When LiVSi2O6 in C2/c is calculated with r2SCAN+U, the mean voltage of taking out all its Li is 3.42 V.
When Li2CoRhO4 in No. 74 (element: Li) is calculated with r2SCAN+U, the mean voltage of taking out all its Li is 3.97 V.
We ran r²SCAN on LiInRh4O8 in F-43m and found that its mean voltage of taking out all its Li is 3.86 V.